First-principles data

formula, space group, case, theory, result
ZrMoWO8, Cm, -1.5% uniaxial deformation along [010], DFT-PBEsol, strain-induced change in total energy 0.972 meV per atom; applied uniaxial stress (σ > 0 for tension) -1.298 GPa
CrO, P42/mmc, -0.8% equibiaxial strain in (001), DFT-PBEsol, "maximum site-projected spin moment 2.995 μB; magnetocrystalline anisotropy K per atom (K > 0 for an easy axis) -0.087 meV per atom; MCA energy density (+ easy axis, − easy plane) -1.306 MJ/m³; orbital magnetic moment of the most magnetic element -0.014 μB; strain-induced change in total energy 0.584 meV per atom; average in-plane stress (σ_xx + σ_yy)/2 (tensile > 0) -0.832 GPa"
ψ-Au3In2, -, -, r2SCAN-L, electronic DOS in a window of about ±0.2 eV centered on the Fermi energy 0.285 states/eV per atom
V2CoMg, F-43m, -, DFT-PBEsol, electronic DOS in a window of about ±0.2 eV centered on the Fermi energy 0.518 states/eV per atom; average v_F 1.708 10⁵ m/s; spin polarisation near the Fermi level -48.02 %
NaFeAlH6, P312, +1.5% equibiaxial strain in (0001), PET-MAD-S 1.6 (machine-learned potential), strain-induced change in total energy 2.247 meV per atom; average in-plane stress (σ_xx + σ_yy)/2 (tensile > 0) 2.630 GPa
Fe14AlGa, Cmmm, -, DFT-PBEsol, electronic DOS in a window of about ±0.4 eV centered on the Fermi energy 0.942 states/eV per atom; spin polarisation near the Fermi level 3.94 %; modulus of rigidity (Hill average) 89.21 GPa; isotropic Young's modulus in the Voigt–Reuss–Hill (VRH) scheme 230.5 GPa; maximum site-projected spin moment 2.344 μB; VRH Poisson's ratio 0.292
VW3O8, Pmmm, -, mBEEF, electronic DOS in a window of about ±0.4 eV centered on the Fermi energy 0.411 states/eV per atom
Ba2BiPO2Te3, Cm, -, DFT-HSE06, calculated band-gap energy 1.3 eV